DFT results

## Sr2BeAs2 [Pmmn], (001) surface plane
r2SCAN+rVV10 results
E_surf: 0.72 J/m^2

## LiLuO2 [R-3m], (0001) surface plane, same facet, different termination
r²SCAN results
remark: may be polar
E_surf: 2.31 J/m^2

## Hf2SiN4 [Fd-3m], (311) surface
r²SCAN results
E_surf: 1.51 J/m^2

## AcBr3 [P63/m], (21-30) surface plane
r2SCAN+rVV10 results
E_surf: 0.28 J/m^2